First-principles data

We ran PET-MAD-S 1.6 (machine-learned potential) on HfZr2TiN4 (space group Pmm2) and found that its modulus of rigidity (Hill average) is 135.6 GPa and its aggregate Young's modulus Y (VRH) is 337.1 GPa.

When α-strontium disilicide is calculated with PBE, the modulus of rigidity (Hill average) is 30.94 GPa, the aggregate Young's modulus Y (VRH) is 78.93 GPa, the elastic modulus C11 is 82.36 GPa, the elastic modulus C12 is 46.67 GPa, the elastic modulus C44 is 44.73 GPa and the Poisson's ratio (Voigt–Reuss–Hill average) is 0.275.

We ran PET-OMat-S (machine-learned potential) on RuNiSi4 (space group C2/m) and found that its modulus of rigidity (Hill average) is 55.54 GPa and its aggregate Young's modulus Y (VRH) is 149.1 GPa.

We ran PET-OMat-S (machine-learned potential) on GaAl5As2P4 (space group Cm) and found that its modulus of rigidity (Hill average) is 28.13 GPa, its aggregate Young's modulus Y (VRH) is 76.50 GPa, its highest Γ-point phonon frequency of the simulation cell is 357.3 cm-1 and its enthalpy of mixing ΔH_mix from the C2/m end members GaAl5As6 and GaAl5P6 is 6.183 meV/atom.

We ran PET-OMat-S (machine-learned potential) on Y2Ni2BiSb (space group R3m) and found that its modulus of rigidity (Hill average) is 55.06 GPa, its aggregate Young's modulus Y (VRH) is 135.3 GPa, its elastic modulus C11 is 155.2 GPa, its elastic modulus C12 is 44.68 GPa, its elastic modulus C13 is 50.63 GPa and its elastic modulus C33 is 145.0 GPa.

When Cd3Zn2S3Se2 (space group R3m) is calculated with PET-OMAD-S (machine-learned potential), the modulus of rigidity (Hill average) is 20.58 GPa, the aggregate Young's modulus Y (VRH) is 55.45 GPa, the elastic modulus C11 is 92.80 GPa, the elastic modulus C12 is 45.52 GPa, the elastic modulus C13 is 41.05 GPa and the elastic modulus C33 is 105.3 GPa.

We ran rigid-ion Morse (force field) on Ba2SrZrSn2O9 (space group P3m1) and found that its modulus of rigidity (Hill average) is 94.08 GPa, its aggregate Young's modulus Y (VRH) is 236.3 GPa, its highest Γ-point phonon frequency of the simulation cell is 868.0 cm-1 and its enthalpy of mixing ΔH_mix from the P-3m1 end members Ba2SrZr3O9 and Ba2SrSn3O9 is 0.239 meV/atom.

We ran MACE-MPA-0 (machine-learned potential) on ordered InP0.25As0.75 (space group Pm) and found that its modulus of rigidity (Hill average) is 23.88 GPa, its aggregate Young's modulus Y (VRH) is 62.73 GPa, its Poisson's ratio (Voigt–Reuss–Hill average) is 0.314, its H_V (empirical estimate) is 3.606 GPa, its polycrystalline P-wave velocity is 4.135 km s⁻¹ and its transverse wave speed c_T in a polycrystalline solid is 2.155 km s⁻¹.